Computed values

compound	symmetry	functional	result
orthorhombic Rb3Li4Mg4H5F10	Cmmm, #65	r2SCAN+rVV10	magnetic moment per atom 0.00 μ_B/atom
tetragonal Sr2CuO2F2	I4/mmm, #139	r2SCAN+U	ΔHf -2.94 eV atom⁻¹